First-principles data

Within hybrid DFT (HSE06), a (010) film of TaW2Mo (about 11 Å thick (on the ordered crystal's own axes), with Ru for the outermost Mo) is found to have a density of states within about 0.2 eV of the Fermi level of 0.416 states/eV per atom.
A (001)-oriented film of HfZr2Rh3 (about 15 Å thick (on the ordered crystal's own axes), with Ir for the outermost Rh) was studied in DFT-PBEsol, where its density of states within about 0.2 eV of the Fermi level equals 0.489 states/eV per atom.
the Ir2Pd3(10-11) surface (space group No. 166) (7.1 Å film) was studied in DFT (r2SCAN), where its density of states within about 0.2 eV of the Fermi level equals 1.285 states/eV per atom.
Within DFT (r2SCAN), the NiBiTe(11-20) surface (space group No. 156) (16.0 Å film) is found to have a density of states within about 0.2 eV of the Fermi level of 0.433 states/eV per atom.
Within hybrid DFT (HSE06), the (10-10) surface of MoCr2 (space group P63/mmc) (4.1 Å film) is found to have a density of states within about 0.2 eV of the Fermi level of 0.747 states/eV per atom.
the Ti3C(010) surface (space group No. 71) (12.5 Å film) was studied in hybrid DFT (HSE06), where its density of states within about 0.2 eV of the Fermi level equals 0.564 states/eV per atom.
the HfCoSi(010) surface (space group No. 62) (3.8 Å film) was studied in r2SCAN+rVV10, where its density of states within about 0.2 eV of the Fermi level equals 0.929 states/eV per atom.
the MgScRhZn(110) surface (space group No. 216) (6.8 Å film) was studied in DFT (r2SCAN), where its density of states within about 0.2 eV of the Fermi level equals 0.705 states/eV per atom.
Within optB86b-vdW, Mn2TiS4 (space group No. 12) is found to have a density of states within about 0.2 eV of the Fermi level of 0.654 states/eV per atom, a spin polarisation near the Fermi level of -8.30 % and a largest spin moment on one atom of 2.368 μB.
the PdNiCu2(11-20) surface (space group No. 166) (5.2 Å film) was studied in hybrid DFT (HSE06), where its density of states within about 0.2 eV of the Fermi level equals 0.210 states/eV per atom, its spin polarisation near the Fermi level equals 12.59 % and its largest spin moment on one atom equals 1.099 μB.
Within hybrid DFT (HSE06), the RuB(100) surface (space group No. 71) (5.8 Å film) is found to have a density of states within about 0.2 eV of the Fermi level of 0.221 states/eV per atom.
Within DFT (r2SCAN), the Ag7Cu2(100) surface (space group No. 2) (4.8 Å film) (remark: doubtful: a label or description may not fit the structure that was computed) is found to have a density of states within about 0.2 eV of the Fermi level of 0.324 states/eV per atom.